Simulation summary

When Cs7RbMg4(SeO4)8·24H2O (P1) is calculated with r²SCAN, the density is 2.93 g/cm³, the energy above competing phases is 0 meV/atom and the cohesive energy is 3.73 eV/atom.
We ran r²SCAN on the (010) surface of fergusonite LuNbO4 (C2/c) and found that its ionization potential is 7.90 eV.
When gallium-site beryllium in calcium thiogallate (CaGa₂S₄) (P2₁/c, no. 14) is calculated with r2SCAN, against HSE06's band edges, the defect's donor level, below the conduction-band bottom is 2.87 eV, the defect's acceptor level, above the valence-band top is 0.68 eV, the defect's deepest level, from the nearer band edge is 0.68 eV, the peak of the defect's emission is 1.81 eV and the defect's classical barrier to capture is 0.78 eV.
We ran r2SCAN+rVV10 on AuCu₃Ga₄Te₈ (P1, no. 1) and found that its net magnetic moment is 0.00 μB per atom.
We ran r²SCAN on Ba₃Nb₂O₉Sr (P3̄m1, no. 164) and found that its shear modulus is 56 GPa and its Young's modulus is 141 GPa.
When In2GeSe4 (C2/m) is calculated with HSE06 with spin-orbit coupling where it matters, at 300 K, the density-of-states mass of the holes in HSE06 is 0.82 mₑ.
We ran r²SCAN on niningerite (magnesium sulfide) and found that its net magnetic moment is 0.00 μB per atom.
We ran r²SCAN on the (101) surface of Y12Bi3NbO28 (C2/m) and found that its surface energy is 0.89 J/m².
When F₅LiSn (C2/c, no. 15) is calculated with r²SCAN, the bulk modulus is 20 GPa.
We ran r2SCAN+U on CaNi₈O₁₆Zn₇ (R3̄m, no. 166) and found that its largest atomic moment is 1.68 μB, its magnetisation is 0.00 T and its lead of parallel spins over the best other order is -6 meV per magnetic atom.
When BrSeTb (Pmmn, no. 59) is calculated with the free ion's multiplets, the free f ion's effective moment at 300 K is 9.7 μB.
When Bi₄GeTe₇ (P3̄m1, no. 164) is calculated with r2SCAN+D4, the density is 7.37 g/cm³ and the energy above competing phases is 15 meV/atom. As measured, Bi4GeTe7 (P-3m1) has a density of 7.61 g/cm³ (hexagonal).
When the (110) surface of PtPb2 (I4/mcm) is calculated with r2SCAN+rVV10, the work function is 3.95 eV.
When the Dy₃S₂Si(010) surface (Immm, no. 71) is calculated with r²SCAN, the work function is 2.92 eV.
When B₄Pt₆Sr (P3̄m1, no. 164) is calculated with r²SCAN, the bulk modulus is 180 GPa.
We ran HSE06+D3 on O₅₆PSe₇Te₁₆ (Cm, no. 8) and found that its volume is 14.8 Å³ per atom.
We ran r²SCAN on an interstitial hydrogen atom in AsInSr (Pnma, no. 62) and found that its change of the cell's net moment with one H atom added is 0.00 μB.
We ran HSE06 on CaCu₂S₂ (P3̄m1, no. 164) and found that its theoretical band gap is 2.38 eV.
We ran r²SCAN on the O₆SbScZn₂(21̄1̄6) surface (R3, no. 146) (remark: may be polar) and found that its surface energy is 1.51 J/m².
We ran HSE06 on Fe₄O₁₆Rh₃SiZn₄ (P1̄, no. 2) and found that its net magnetic moment is 0.00 μB per atom.
We ran the study of a defect (r2SCAN+rVV10, against HSE06's band edges) on an interstitial zinc atom in Bi₃O₂Se₃ (I4/mmm, no. 139) and found that its defect's formation energy in mid-gap, under the growth that favours it is 1.70 eV and its interstitial's formation energy in mid-gap, from its element is 0.04 eV.
When the BaMg₂O₇Si₂(110) surface (Cmcm, no. 63) is calculated with r2SCAN+rVV10, the semilocal electron affinity is 1.73 eV and the semilocal ionisation energy is 6.67 eV.
When Nd2Fe15Co2 (R-3m) is calculated with r²SCAN, the volume is 14.1 Å³ per atom.
When the OsTa₄(211) surface (I4/m, no. 87) is calculated with r²SCAN, the surface energy is 3.07 J/m².
When the O₉Sr₂Ta₅(001) surface (P4/mmm, no. 123) is calculated with RPBE, the adsorption energy of H by RPBE is -1.00 eV.
When NbRe₃Ta₄ (Pmmm, no. 47) is calculated with revTPSS, the density is 17.55 g/cm³ and the states at Fermi level is 0.40 per eV per atom.
We ran r²SCAN on O₂₀Sn₇Ti₃ (Cmmm, no. 65) and found that its elongation of the equilibrium shape is 1.343, its flatness of the equilibrium shape is 1.06, its share of the equilibrium shape on its main form of face is 37 %, its mean surface energy of the equilibrium shape is 1.27 J/m², its formation energy of a 5 nm particle is -2.154 eV per atom and its sphericity of the equilibrium shape is 0.90.
When Ho2SiI2 (R-3m) is calculated with r2SCAN+rVV10, the density is 6.43 g/cm³ and the energy above competing phases is -28 meV/atom.
When Fe₅Mn₂ (P1̄, no. 2) is calculated with r²SCAN, the net magnetic moment is 1.84 μB per atom.
When LiMoO₆Sb (Pna2₁, no. 33) is calculated with HSE06, the theoretical least direct gap is 3.90 eV.
When the (010) surface of Y2NiS (Cmcm) (no spin) is calculated with r²SCAN, the surface energy is 0.68 J/m².
When CaIrSn (Pnma, no. 62) is calculated with r2SCAN+rVV10, the bulk modulus is 102 GPa.